Within LAK on r2SCAN geometries, an O atom (bonded to 1 In and 2 Ga at 1.80 to 2.10 Å) in amorphous In-Ga-Zn-O (In:Ga:Zn = 2:3:1) (sample 6, generated by quenching, no defect introduced) (remark: such values missed their lab check; a learned potential made the glass) is found to have a C_Q(¹⁷O) of 4.40 MHz. Within HSE06 on r2SCAN geometries, an O atom (bonded to 3 In; 3.50 Å from the defect) at interstitial H (charge -1; as H on metal; nearest metals In at 1.8 Å, In at 1.9 Å, In at 2.7 Å, In at 3.0 Å and Zn at 3.2 Å) in amorphous In-Ga-Zn-O (In:Ga:Zn = 3:2:1) (remark: such values missed their lab check; a learned potential made the glass; usually not the lowest form at this charge) is found to have a C_Q(¹⁷O) of 2.82 MHz. Within DFT (r2SCAN), an O atom (bonded to 3 Ga and 1 Zn; to 3 Ga without the defect; 3.56 Å from the defect) at an O vacancy holding two H (charge +2; as one H on metal and a hydroxyl; the missing O was bonded to 3 Ga; nearest metals Ga at 1.8 Å, Ga at 1.8 Å, Ga at 2.5 Å, Ga at 3.3 Å and Ga at 3.4 Å) in amorphous Ga-Zn oxide (Ga:Zn = 5:1) (remark: such values missed their lab check; a learned potential made the glass) is found to have a C_Q(¹⁷O) of 2.91 MHz and an asymmetry η<sub>Q</sub> of the quadrupole coupling tensor of 0.26. Within LAK on r2SCAN geometries, an O atom (bonded to 2 Ga at 1.80 to 1.99 Å) in amorphous oxide of In and Ga in the atomic ratio 1:2 (sample 5, generated by quenching, no defect introduced) (remark: such values missed their lab check; a learned potential made the glass) is found to have a C_Q(¹⁷O) of 5.38 MHz.